Computed values

Compound	Space group	Theory	Result
monoclinic sodium magnesium phosphate (NaMgPO4)	P2_1	r2SCAN+rVV10	lowest zone-center optical phonon frequency 36 1/cm; highest zone-centre phonon wavenumber with the longitudinal-optical (LO) correction 1159 1/cm
trigonal CaBe2P2	P-3m1	r2SCAN+rVV10	lowest zone-center optical phonon frequency 154 1/cm; highest zone-centre phonon wavenumber with the longitudinal-optical (LO) correction 570 1/cm
monoclinic bismuth arsenate (BiAsO4)	P2_1/m	r2SCAN+D4	lowest zone-center optical phonon frequency 45 1/cm; highest zone-centre phonon wavenumber with the longitudinal-optical (LO) correction 923 1/cm; smallest principal static dielectric constant 8.48
orthorhombic K2Cu2HfTe4	C222	r2SCAN+rVV10	lowest zone-center optical phonon frequency 55 1/cm; phonon ω_max 215 1/cm